First-principles data

We ran PET-OMAD-S (machine-learned potential) on SSeTi [Cc, #9] and found that its relative energy vs. I212121 ordering is 0.738 meV atom⁻¹.
We ran MS0 on AlCuSTe [P1, #1] (remark: doubtful: it includes the strain energy of another functional's geometry) and found that its relative energy vs. I212121 ordering is 45.58 meV atom⁻¹.
When AlCuSSe [Pc, #7] (P1-type order, 50% pairs of dissimilar atoms) is calculated with hybrid DFT (HSE06), the relative energy vs. I212121 ordering is -1.582 meV atom⁻¹.
When AgAlSTe [Cc, #9] (P1-type order, 67% pairs of dissimilar atoms) is calculated with DFT (r2SCAN), the relative energy vs. I212121 ordering is -5.621 meV atom⁻¹.